DFT results

TiB₂ (titanium diboride) (space group #191), vacancy-mediated Sn diffusion, Ti-site substitutional–vacancy pair, vacancy also on the Ti site by optB86b-vdW on r2SCAN geometries (remark: not checked against measurements; an upper bound; activation energies built on it missed their lab check) -> migration barrier (within the (001) plane) 5.65 eV, upper bound on the migration barrier (in all three dimensions) 8.81 eV, top of the highest hop in which the guest moves (above the lowest guest-vacancy pair) 1.12 eV
the reaction Cu(hfac)(cod)* → Cu(CF3C(O)CC(CF3)O)(cod)* + H* on Al-terminated θ-CuAl2(001) precovered with 13.7 H per nm², 1.83 nm² cell, cod: 1,5-cyclooctadiene, hfac: hexafluoroacetylacetonate by RPBE//rev-vdW-DF2 (remark: the surface itself rearranges; the layer rearranges into a higher form than its reference, and a lower one may exist; may include a further rebuilding of the surface) -> energy of the transition state relative to the gas-phase reactant 3.21 eV
Re single atom + 2 V_Se2 (adjacent columns) in free-standing 1H-MoSe₂ monolayer, at its landing site by r2SCAN+rVV10 -> Bader charge of Re 0.14 e, Hirshfeld moment of Re 0.70 μB, net spin moment 1 μB, shortest Re-Mo distance 2.40 Å, shortest Re-Se distance 2.57 Å
a-InGaO (In:Ga = 1:5), Ga atom (bonded to 4 O at 1.80 to 1.90 Å), quenched sample no. 7, free of defects by LAK on r2SCAN geometries (remark: such values missed their lab check; a learned potential made the glass) -> quadrupole coupling C_Q of ⁷¹Ga -19.0 MHz
Ca-substituted Pbca Hf₀.₅Zr₀.₅O₂ (antipolar orthorhombic), Ca/(all cations) = 6.25%, compensating O vacancy site fraction = 3.12%, in-plane lattice fixed to the polar phase's (001) plane at +2% biaxial strain, most stable orientation of this phase, one Hf₁₅Zr₁₅Ca₂O₆₂ special quasirandom structure by DFT (LDA) (remark: not checked against measurements) -> shortest edge of the pseudocubic cell 4.902 Å, middle edge of the pseudocubic cell 5.102 Å, longest edge of the pseudocubic cell 5.305 Å
interstitial In in amorphous Ta₃N₅, mean over the most stable site of each cell by PBEsol on r2SCAN geometries (remark: not checked against measurements; a learned potential made the glass; charge or spin leaves the guest in some cells; a charge between them is left out, as it didn't stay on the guest) -> transition level above valence band (+3/+1) 1.05 eV
InS monolayer with the GaSe structure on polar monolayer Ga₂Se₃ with the α-In₂Se₃ structure, 1×1 on 1×1, lattice matched by straining the polar layer, dipole pointing to the GaSe-type InS on the 4-coordinated-metal side by rev-vdW-DF2 (remark: not checked against measurements) -> valence band maximum relative to the vacuum above -5.326 eV, conduction band minimum relative to the vacuum above -4.922 eV
hexagonal gallium mononitride, Cd-on-Ga substitution next to a Mn-on-Ga substitution, charge 0, spin 3/2, about Cs symmetry, nucleus: Ga with 4 N at 1.93 to 1.96 Å, 3.21 Å from the atom with the most spin, mean of 2 alike by hybrid DFT (HSE06) (remark: the isotropic part lacks core polarization) -> principal ⁶⁹Ga hyperfine value (smallest in size) 28.9 MHz, principal ⁶⁹Ga hyperfine value (middle in size) 29.1 MHz, principal ⁶⁹Ga hyperfine value (largest in size) 34.3 MHz
a-GaZnO (Ga:Zn = 2:1), Ga atom (neighbours O at 1.82, 1.85, 1.89 and 1.92 Å; nearest metal Zn at 2.63 Å; 2.88 Å from the defect) at interstitial H (charge +1; as a hydroxyl; nearest metals Ga at 2.4 Å, Ga at 2.4 Å, Ga at 2.6 Å, Ga at 2.9 Å and Ga at 2.9 Å) by HSE06 on r2SCAN geometries (remark: such values missed their lab check; a learned potential made the glass; includes a lasting rearrangement of the glass; the sign means little, as η is near 1) -> quadrupole coupling C_Q of ⁷¹Ga -24.9 MHz, field-gradient asymmetry η 0.97
P in place of Si at the coincidence heterointerface of tetragonal WSi₂(110) and Si-terminated zinc-blende (3C) SiC(111), most open Si site, solute density 1/0.71 nm⁻², coincidence cell 4:9, twist 0.2°, ε(SiC) = -1.7%, -2.5% by DFT (r2SCAN) (remark: not checked against measurements; an idealized interface, with no sites tried inside the SiC) -> segregation energy from a substitutional site in bulk WSi2 (negative if bound) -1.16 eV
Nb_6 cluster supported on bare rutile TiO₂(110), most favorable adsorption geometry found, cluster unreacted with the surface by DFT-PBEsol (remark: the same calculation in r2SCAN+rVV10 missed its lab check; rests on an intact structure that is metastable against reacting with the surface; the program warned about an electronic state; a cluster reacted with the surface in this method; depends on the slab's thickness) -> energy per atom relative to the bulk metal 1.29 eV, binding energy per atom against free atoms (positive if bound) 6.41 eV, energy to split into adsorbed clusters of 4 and 2 atoms 0.72 eV, energy to split into adsorbed clusters of 3 and 3 atoms 2.55 eV
α-aluminum(III) oxide (space group #167), Ca-on-Al substitution next to a H interstitial, charge +1, spin 1/2, about C1 symmetry, nucleus: O with 4 Al at 1.86 to 1.99 Å, 2.58 Å from the atom with the most spin by DD-PBE0 on HSE06 geometries -> isotropic ¹⁷O hyperfine coupling a -4.16 MHz, axial ¹⁷O hyperfine coupling b (A∥ = a + 2b) -4.48 MHz, quadrupole coupling eQVzz/h of ¹⁷O 2.24 MHz, net spin on the atom (in its Voronoi cell) 0.023 electrons
a-InZnO (In:Zn = 1:1), O atom (bonded to 1 In and 3 Zn; 2.99 Å from the defect) at interstitial H (charge -1; as a hydroxyl; nearest metals Zn at 2.4 Å, Zn at 2.5 Å, Zn at 2.8 Å, Zn at 2.8 Å and Zn at 2.8 Å) by HSE06 on r2SCAN geometries (remark: such values missed their lab check; a learned potential made the glass; it may ionize in a larger cell; metals trap two of the electrons, and in HSE06 such forms are almost never as stable as charge +1) -> quadrupole coupling C_Q of ¹⁷O -2.70 MHz
pristine In₀.₅Ga₀.₅As (110) facet, Cl atom (bonded to Ga of the surface) of reacted SiH2Cl2 (split into ClH2Si (on As) and Cl (on Ga)), θ = 0.69 nm⁻² by r2SCAN ΔSCF on r2SCAN+rVV10 geometries (remark: not checked against measurements; the alloy is an ordered stand-in; other products may be lower) -> core-level Cl 2p3/2 binding-energy shift (relative to Cl bonded to Si in gaseous SiH2Cl2) -3.67 eV, initial-state part of the Cl 2p3/2 shift (relative to Cl bonded to Si in gaseous SiH2Cl2) -1.31 eV, final-state (screening) part of the Cl 2p3/2 shift (relative to Cl bonded to Si in gaseous SiH2Cl2) -2.36 eV
adsorbate-free Co(0001), C atom (bonded to 3 H and Pt; one of 3 alike) of intact adsorbed Pt(MeCp)Me3, θ = 1.19 nm⁻² by RPBE ΔSCF on r2SCAN+rVV10 geometries (remark: not checked against measurements; at best metastable, as a reacted form is lower; the hole is probably overscreened in this small cell; a charge-transfer final state, so the main line may lie higher) -> core-level C 1s binding-energy shift (relative to C bonded to 3 H and Pt in gaseous Pt(MeCp)Me3, after adding the adsorbate-free surface's work function) -0.19 eV
N-doped monoclinic HfO₂ (P21/c) with N on 3.12% of anion sites and charge-compensating vacancies on 1.56% of O sites, epitaxially constrained to the polar phase's -2% biaxially strained (001) plane, in its own most stable orientation, Hf₃₂O₆₁N₂ cell by DFT-PBEsol (remark: not checked against measurements) -> mean static permittivity (at fixed strain) 17.3, static permittivity normal to the film (at fixed strain, with its long axis along the film's normal and its twofold axis in the film's plane) 15.3, mean optical permittivity 5.07, lowest principal static permittivity (at fixed strain) 14.9, middle principal static permittivity (at fixed strain) 18.4, highest principal static permittivity (at fixed strain) 18.8
transition state for inward diffusion of F at CoAl(110) with mixed Al/Co termination, the most weakly bound atom of an adsorbed layer of 10.3 F atoms/nm² (7 per cell), with the others left on the surface, between its most stable site on the surface and that 2.15 to 4.3 Å deep by rev-vdW-DF2 (remark: the saddle leads to a state with another adatom moved) -> largest displacement of a host atom (in the cell, from all its F atoms together) 0.52 Å, strain energy of the host lattice (in the cell, from all its F atoms together) 2.63 eV
(V_O + F) complex near the interface of a HfO₂/SiO₂ stack on a Si(001) substrate (model 2), at a depth of 0.0 Å in Si, measured from interface 1 between its upper (001) face and SiO₂ by hybrid DFT (HSE06) (remark: one site in one model; not checked against measurements) -> passivation reaction energy (negative if exothermic) exchanging atoms with F2 molecules (Fermi level at mid-gap of Si) -3.52 eV, passivation reaction energy (negative if exothermic) from HF, releasing 1/2 H2 (Fermi level at mid-gap of Si) -0.61 eV
HfN (space group Fm-3m), free-standing 0.64 nm thick (110) film, 4 atomic layers, 300 K, current along [001] by PBEsol + non-self-consistent spin-orbit coupling on rescaled r2SCAN geometries (remark: not checked against measurements; functionals differ widely on its moments; very sensitive to the Fermi level; run without spin, though it may be magnetic) -> ballistic conductance per width (Fermi level shifted by -0.2 eV) 4.00 G₀/nm, ballistic conductance per width (Fermi level shifted by -0.1 eV) 3.60 G₀/nm, ballistic conductance per width (Fermi level shifted by +0.1 eV) 5.67 G₀/nm, ballistic conductance per width (Fermi level shifted by +0.2 eV) 6.22 G₀/nm
initially adsorbate-free Cu(111) slab with N added at an areal density of 13.7 nm⁻², recoil ejection of N from the surface, topmost N, bonded to 4 Cu atoms of the slab, initial velocity along the outward normal, 0.66 nm² supercell, T = 0 K by r2SCAN molecular dynamics (remark: this method missed its lab check on differences between elements' cohesive energies; may be off, as the trajectory didn't conserve energy well) -> threshold recoil energy 6.11 eV, ratio of the threshold recoil energy to the frozen-atom removal energy 1.08
monoclinic HfO2 (space group P21/c), C on O's site next to Sn on Hf's site, on the O site with 3 Hf neighbours at a mean 2.08 Å, net spin 0 μB at charge +2 and 1 μB at charge +1, in a metastable form at charge +1 by DD-r2SCAN + one-dimensional multiphonon theory with HSE06 coupling (remark: it has rearranged away from the named sites; one charge is never the lowest (negative U); from an extrapolated curve; near or past the s-wave limit, so it only shows fast capture; such values missed their lab check badly, and real capture can be far faster) -> direct multiphonon capture cross-section at 300 K (electron capture at charge +2) 8.8e-14 cm²
pristine AlN (10-10) facet, surface Al atom (bonded to 3 N, and to C of the adsorbate; level with the adsorbate-free surface's top heavy atom) beside reacted AlEt3 (split into C4H10Al (on Al and N) and C2H5 (on Al)), θ = 1.08 nm⁻² by r2SCAN+rVV10 (remark: other products may be lower) -> shortest bond length Al-N 1.84 Å, longest bond length Al-N 1.88 Å, bond length Al-C (to the adsorbate) 2.16 Å
Ta4N3 (space group I4/mmm), Ru on Ta's site, vacancy-ordered rock-salt structure, the lowest of the inequivalent sites by optB86b-vdW on r2SCAN geometries (remark: not checked against measurements) -> solution energy (against bulk Ru and bulk Ta) 2.31 eV
gaseous Pt(OH)(dmap), name: (1-dimethylamino-2-propoxo)(hydroxo)platinum by B2GP-PLYP-D3(BJ)//ωB97X-D3(BJ) (remark: not checked against measurements) -> vertical ionization energy 7.59 eV, adiabatic ionization energy 7.13 eV, vertical electron affinity 0.22 eV, adiabatic electron affinity 1.01 eV